{"formula": "diffusion of the pair of substitutional Sn and a vacancy on Si sites along the (011) twin boundary in C54 TiSi2", "case": "with a the shortest axis and c the longest", "xc": "PBEsol", "remark": "not checked against measurements", "segregation energy relative to the same defect in bulk TiSi2 (negative = favourable) [eV]": -1.12}